Computed values

crystal & symmetry & system & theory & remark & result \\
\hline
the reaction Ru(dmpd)2* → Ru(dmpd)* + dmpd* on Ru(0001) & - & dmpd: 2,4-dimethylpentadienyl & harmonic transition-state theory on RPBE//rev-vdW-DF2 & the path may rise further; only an estimate, as no saddle converged & log10 of the reverse reaction rate per site in s⁻¹ at unit coverages and 300 °C -9.0; log10 of the reaction probability per gas-surface collision at 300 °C -15.7 \\
cubic O$_{3}$Y$_{2}$ & - & Al$_\text{Y}$ center, on the Y site with 6 O neighbours at a mean 2.28 Å, net spin 0 μB at charge 0 and 1 μB at charge -1 & DD-r2SCAN + one-dimensional multiphonon theory with HSE06 coupling & from an extrapolated curve; such values missed their lab check badly, and real capture can be far faster & direct NMP electron capture cross section, 300 K, charge state 0 3.5e-14 cm² \\
(110) surface of germanium with one H atop every top-layer Ge atom & - & etch step (*Ge)(*GeH)2GeH + F(g) → (*Ge)(*GeH)2Ge• + HF(g) (F• taking H), 1.36 nm² cell & RPBE//r2SCAN+rVV10 & r2SCAN+rVV10 missed its lab check on barriers; a lower path may exist; no saddle was found; semilocal DFT tends to lower or remove radicals' barriers & max_(i<j) (E$_{j}$ − E$_{i}$) along the reaction path, including desorption 0.04 eV \\
ceria (CeO$_{2}$) & - & Sc$_\text{Ce}$ center, net spin 3 μB at charge +2 and 2 μB at charge +1 & DD-r2SCAN & the same atoms are lower as another defect; such values missed their lab check & effective vibrational energy ħΩ of the charge +2 state along the +2/+1 configuration coordinate 30 meV; Franck–Condon relaxation energy in charge state +1 after a vertical transition from charge state +2 1.33 eV; S$_{HR}$ in charge state +1, from the geometry of charge state +2 37; effective vibrational energy ħΩ of the charge +1 state along the +2/+1 configuration coordinate 33 meV; luminescence band width at 0 K for capture of an electron by the defect with charge +2 0.52 eV \\
cation-deficient wurtzite Al$_{0.75}$Sc$_{0.25}$N with 2.08% of cation sites vacant to compensate O on 6.25% of anion sites & - & (0001) film at 0% biaxial strain, one quasi-random Al35Sc12N45O3 cell, lowest unconstrained path found for polarization reversal in 48 formula units & HSE06 on r2SCAN+rVV10 geometries & not checked against measurements & switching barrier E$_{b}$ 69.9 meV per formula unit \\
amorphous InGaZnO_x (In/Ga/Zn molar ratio 2/1/2) & - & 91 O atoms, defect-free, quenched sample 5 & DFT-r2SCAN & such values missed their lab check; a learned potential made the glass & mean absolute ¹⁷O quadrupolar coupling constant C_Q over all sites 3.42 MHz; magnitude of the ¹⁷O quadrupole coupling constant C_Q averaged over the 38 atoms with 3 metal nearest neighbors 4.55 MHz; magnitude of the ¹⁷O quadrupole coupling constant C_Q averaged over the 53 atoms with 4 metal nearest neighbors 2.61 MHz \\
pristine ($\bar{1}$11) facet of m-HfO$_{2}$ & - & F atom (bonded to N; one of 3 alike) of intact adsorbed NF3, coverage 0.76 per nm² & PBEsol ΔSCF on r2SCAN+rVV10 geometries & its lab check passed, but had no case like this; at best metastable, as a reacted form is lower; less sure, as electrons probably drifted into a level that the hole pulls down & F 1s binding energy (referenced to the vacuum level of the adsorbate-free surface, calibrated to one measured line) 693.77 eV \\
N dangling bond (backed by two Si) near the interface of Si3N4 on GaN(1-100) & - & 3.4 Å into the amorphous Si3N4 from interface 2 & TASK & one site in one model; the same calculation in HSE06 missed its lab check & effective Hubbard correlation energy U of the defect at charge 0 0.46 eV \\
w-AlN & - & Ti$_\text{Al}$–Zr$_\text{Al}$ center, charge 0, spin 1, about Cs symmetry, nucleus: Al with 4 N at 1.83 to 1.90 Å, 3.23 Å from the atom with the most spin, mean of 2 alike & r2SCAN on HSE06 geometries & the ground state is unsure; the isotropic part lacks core polarization & isotropic component of the aluminum-27 hyperfine interaction 16.1 MHz; ²⁷Al anisotropic hyperfine constant b (A∥ = a + 2b) 1.17 MHz \\
Ag_Mo in free-standing monolayer 2H-MoTe$_{2}$ & - & - & rev-vdW-DF2 & not checked against measurements & formation energy in the neutral charge state with chemical potentials from fcc Ag and bcc Mo 3.79 eV \\
AlCl3* → AlCl2* + Cl* on I-precovered, Al-terminated Al3Ta(110) (5.7 I/nm²) & - & periodic surface cell of 1.4 square nanometres & harmonic transition-state theory on optB88-vdW//rev-vdW-DF2 & the same calculation in rev-vdW-DF2 missed its lab check on clean surfaces' barriers; may be too fast, as any rise to the separated fragments isn't counted & log₁₀ of the forward rate constant k$_{f}$ (s⁻¹) at 200 °C 5.6; log₁₀ of the forward rate constant k$_{f}$ (s⁻¹) at 300 °C 6.8; log₁₀ of the forward rate constant k$_{f}$ (s⁻¹) at 400 °C 7.6 \\
adsorbed Al(C$_{2}$H$_{5}$)$_{3}$ on a NiAl(110) surface terminated by aluminum and nickel and already carrying 2.4 acetylacetonate ligands per square nanometer & - & 1.64 nm² cell, acac: acetylacetonate & rev-vdW-DF2 & this method missed its lab check on clean surfaces; the clean surface's cell may differ in width; it binds differently on the clean surface & coverage-induced change in adsorption energy from the clean surface (positive if weaker) 0.49 eV \\
amorphous In-Zn mixed oxide with a molar In-to-Zn ratio of 2:1 & - & O atom (bonded to 4 In; to 4 In and 1 Zn without the defect; 3.13 Å from the defect) at interstitial H (charge -1; as H on metal; nearest metals In at 1.8 Å, Zn at 2.2 Å, Zn at 2.5 Å, In at 2.7 Å and In at 3.0 Å) & HSE06 on r2SCAN geometries & such values missed their lab check; a learned potential made the glass; usually not the lowest form at this charge; includes a lasting rearrangement of the glass; the sign means little, as η is near 1 & ¹⁷O NMR quadrupolar coupling parameter C_Q 1.85 MHz \\
SiH$_{2}$I adsorbed on a silicon-terminated Mo$_{3}$Si(110) slab precovered with 8.9 chlorine atoms per nm² & - & 1.35 nm² cell & optB88-vdW//rev-vdW-DF2 & the same calculation in rev-vdW-DF2 missed its lab check on clean surfaces; the layer rearranges into a higher form than its reference, and a lower one may exist & E$_{f}$ [SiH$_{4}$(g)/HI(g)/H$_{2}$(g) reference] -0.19 eV \\
rhombohedral Bi$_{2}$Se$_{3}$ & - & Pt$_\text{i}$ center & DFT-HSE06 & a lower state may be missing; a further charge may be stable; this method missed its lab check & minimum stable charge state 0.00 e \\
4H-CSi & P6$_{3}$mc & Cl$_\text{C}$–N$_\text{C}$ center, 4H polytype, charge -1, spin 1/2, on the hexagonal site of C and the hexagonal site of C, about C1 symmetry, nucleus: Si with 4 C at 1.88 to 1.89 Å, 2.68 Å from the atom with the most spin & DFT-HSE06 & rough, as it's sensitive to the k-mesh; the isotropic part lacks core polarization & A$_{iso}$(²⁹Si) -29.8 MHz; anisotropic ²⁹Si hyperfine constant b (A∥ = a + 2b) -1.44 MHz \\
gas-phase reaction Hf(CH3)2Cp2 + Si(OH)3(Si(OH)3) → Hf(Si(OH)3)(CH3)Cp2 + Si(OH)3(CH3) & - & second reactant: a molecular model of an oxygen vacancy, which is an Si-Si bond; surface modeled: silica & ωB97X-D3(BJ) & - & reaction entropy change ΔS at 298 K and a pressure of 1 bar 16.1 J/(mol K); ΔZPVE from reactants to products 0.4 kJ/mol \\
zinc blende AsGa & F$\bar{4}$3m & Be$_\text{Ga}$–V$_\text{As}$ center, net spin 1 μB at charge +1 and 0 μB at charge 0, in a metastable form at charge +1 and 0 & HISS & one charge is never the lowest (negative U) & mass-weighted lattice relaxation ΔQ between the +1 and 0 charge states 9.54 amu^½ Å; maximum displacement of any atom between the q = +1 and q = 0 geometries 0.87 Å \\
initially bare diamond(100), with symmetric dimers (2×1), then modified (added F: 4.0 per nm²) & - & recoil ejection of F from the surface, kick along the outward normal to the F atom, which has 1 F-C bond to the surface and is outermost, 1.01 nm² cell at 0 K, one trajectory after a recoil of 5.59 eV & r2SCAN molecular dynamics & - & local moment μ_F (within atomic spheres, t = 7.6 fs) 0.00 Bohr magnetons; local moment μ_F (within atomic spheres, t = 17.61 fs) 0.00 Bohr magnetons; local moment μ_F (within atomic spheres, t = 31.84 fs) 0.47 Bohr magnetons; local moment μ_F (within atomic spheres, t = 50.04 fs) 0.57 Bohr magnetons \\
S diffusion along the coincidence interface of Cu(111) with C-terminated 3C-SiC(-1-1-1) & - & matched at 13:9 surface cells, rotated by 13.9°, SiC strained by -1.4% and -1.4% & DFT-r2SCAN & this method missed its lab check; an idealized interface; may depend on the cell's width & E$_{a}$ along [$\bar{1}$01], with any defect formation energy included 2.04 eV; E$_{a}$ along [1$\bar{2}$1], with any defect formation energy included 2.04 eV; change in diffusion activation energy from bulk to boundary (direction of lowest activation energy) 0.56 eV; minimum Q$_{gb}$ plus segregation energy, relative to lattice diffusion -0.47 eV \\
rhombohedral AlLaO$_{3}$ & - & migration of the S$_\text{O}$–V$_\text{O}$ pair, path: the lowest for long-range travel, charge +2 & DFT-HSE06 & rough, as the host's stress is far from linear; a rival form or path lies close; an unconfirmed saddle; not checked against measurements & migration volume (positive if pressure raises the barrier) 2.3 Å³; slope of migration energy vs. tensile biaxial strain in the (001) plane -90 meV/%; smallest signed change in migration barrier per unit tensile strain over all orientations, uniaxial stress along [100] -98 meV/%; max. dE_m/dε over orientations (uniaxial stress ∥ [100], tensile ε > 0) 39 meV/% \\
amorphous In-Ga-Zn oxide (In:Ga:Zn = 2:3:1) & - & O atom (neighbours Ga at 1.88 Å (which has 5 O), Ga at 1.89 Å (5 O), In at 2.21 Å (6 O)), defect-free, quenched sample 6, 1 eV broadening, energy scale calibrated to ZnO's measured peak & r2SCAN with half a core hole & not checked against measurements; a learned potential made the glass & peak absorption cross section at the oxygen K edge (1st peak out of 3) 1.34 Mb; O K-edge XAS intensity at the top of peak 2 of 3 (as a cross section) 0.79 Mb; O K-edge NEXAFS cross section at the 3rd of 3 maxima 0.81 Mb \\
reaction SiH3CH3* → CH3* + SiH3* on Si-terminated NbSi2(10-12) precovered with 7.8 CH3 per nm² & - & 1.53 nm² cell & rev-vdW-DF2 & this method missed its lab check on clean surfaces' barriers; the barrier may be far too high, as the path may not begin at the reactant's lowest pose; the surface itself rearranges; the layer rearranges into a higher form than its reference, and a lower one may exist; may include a further rebuilding of the surface; the clean surface was searched harder than the layer; only an estimate, as no saddle converged; it binds differently on the clean surface & E$_{TS}$(covered) − E$_{TS}$(clean), both relative to the gas phase 0.83 eV \\
CH$_{4}$ adsorbed on a clean amorphous Al$_{2}$O$_{3}$ surface & - & coverage 0.90 per nm², intact & rev-vdW-DF2//r2SCAN+rVV10 & not checked against measurements; one small patch, and a learned potential made the glass & E$_{ad}$ (negative values indicate attraction to the surface) -0.22 eV \\